DFT results

[r²SCAN+rVV10] single Si adatom on Si(111), with one H on each top Si atom (remark: it has partly or wholly broken a bond of the surface): d(ad–H), shortest, most stable site = 1.53 Å, perpendicular height over the clean surface's highest atom, in the most favorable site = 0.37 Å, q_Bader at the most stable adsorption site = 0.94 e, magnitude of the adatom's Hirshfeld magnetic moment (spin only) at the lowest-energy site = 0.00 μ_B
[r²SCAN+rVV10] isolated Mn atom on Ru(0001) precovered with 1 ML of fcc-site H: shortest adatom–H bond length at the saddle point of the hop with the lowest activation energy = 1.86 Å, vertical distance above the clean surface's outermost atom at the saddle of the minimum-barrier hop = 1.08 Å, q_Bader at the saddle point of the easiest hop = 0.81 e, magnitude of the Hirshfeld atomic spin population N↑ − N↓ of the adatom at the easiest hop's saddle point = 4.56 μ_B